FeB-type LaSi(010) surface, 6.0 Å film / DFT-PBE / vacuum work function 3.00 eV
geikielite (MgTiO3) (R-3), (0001) slab, 14.0 Å film / rigid-ion Morse (force field) / surface energy 2.23 J/m2
anticotunnite Na2S, Na-site Ca (3-fold site), 1 in 16 / DFT-PBE (remark: doubtful: it includes the strain energy of another functional's geometry) / energy of substitution -0.01 eV
ordered W0.75Mo0.25S2 (P-6m2), neutral S vacancy (site 1 of 4), 48-atom cell, from the pure elements / PBE+D3(BJ) / ΔEf 3.45 eV
HfTiN (Pmn21), neutral antisite Ti on the Hf sublattice, 24-atom cell, from the pure elements / TPSS (remark: doubtful: it includes the strain energy of another functional's geometry) / ΔEf 0.01 eV
ordered Mg0.5Hg0.5I2 (P21/m) / PBE+D3(BJ) / atomic volume 39.8 Å3/atom
dolomite-type MgCdC2O6, Mg-site Ga, 1 in 4 / SCAN (remark: doubtful: it includes the strain energy of another functional's geometry) / energy of substitution 5.31 eV
NaGa4 (I4/mmm), (100) surface, 8.4 Å film / DFT-r2SCAN / mean NN distance 2.675 angstrom / slab thickness between the outermost nuclei 6.585 angstrom / shortest nearest-neighbor distance 2.476 angstrom
Ga4TeSeS2 (Cm) / r2SCAN+D3(BJ) / E_f -0.64 eV/atom
ordered Hf0.5Ti0.5S2 (Cmmm) / DFT-PBEsol / atomic volume 20.6 Å3/atom
Li2NbBiO6(11-20) surface (R-3), 7.9 Å film / DFT-PBE / E_vac − E_VBM 7.02 eV
HfTe5 (Cmcm), neutral Hf vacancy, 36-atom cell, Te-rich / PBE+D3(BJ) / ΔEf 1.58 eV
CsCd4As3 (R-3m) / DFT-r2SCAN / E_f -0.36 eV/atom
ordered Mg0.5Zn0.5Se(11-20) surface (R3m), 12.4 Å film / DFT-r2SCAN / EA 3.51 eV
NiAg (R-3m), Ag-site In, 1 in 16 / DFT-PBE / energy of substitution -0.72 eV
CdCl2 (P-4m2) / r2SCAN+rVV10 / E_f -1.28 eV/atom [experimental value: CdCl2 (CdCl2 type, R-3m): formation enthalpy -93.6 kcal/mol (298 K)]